MN15-L gives Ag2AsSbSe2 (space group Pmn21, no. 31) a median optical transition energy of 3.018 eV. HSE06 predicts that LaSbO4 (space group C2/c) has a median optical transition energy of 10.79 eV. HSE06 predicts that Ge4SSeSn4Te6 (space group Pm, no. 6) has a median optical transition energy of 1.642 eV. HSE06 predicts that Cu2HfSe3 (space group P21/m, no. 11) has a median optical transition energy of 4.511 eV. HSE06 gives AsO8Sc2V (space group I-4m2, no. 119) a median optical transition energy of 9.249 eV. PBEsol gives Ge2PbSi5 (space group Fmm2, no. 42) a median optical transition energy of 3.110 eV. r²SCAN-L predicts that Ca2Pb4Te3Se3 (space group Pmmm) has a median optical transition energy of 3.127 eV. PBEsol predicts that Ga2MgN4Sn (space group Pmm2, no. 25) has a median optical transition energy of 5.790 eV. r2SCAN gives AlGaMgS3Se (space group Cm, no. 8) a median optical transition energy of 6.847 eV. PBEsol predicts that Nb at the Bi position in Bi2O6Sr (space group P-31m, no. 162) (dopant: Nb, 16.7%) has a median optical transition energy of 6.921 eV. r2SCAN gives a neutral missing O atom (next to 1 In and 2 Ta) in InO4Ta (space group I41md, no. 109) (24-atom supercell) a median optical transition energy of 6.697 eV. GW (G0W0@PBE) gives Ag2B2SSe3 (space group P1, no. 1) a median optical transition energy of 5.797 eV. HSE06+BSE gives CdHg3O4 (space group Pm, no. 6) a median optical transition energy of 4.841 eV. HSE06 predicts that Ba2S6SiSn (space group C2, no. 5) has a median optical transition energy of 7.508 eV. r2SCAN predicts that O6TeW (space group R-3, no. 148) has a median optical transition energy of 5.646 eV and an energy of mixing ΔE_mix (reference states: TeO3 and WO3, both in space group R-3c) of 2.318 meV per atom. HSE06 gives Ag3ScAl2O6 (space group C2/m) a median optical transition energy of 6.630 eV.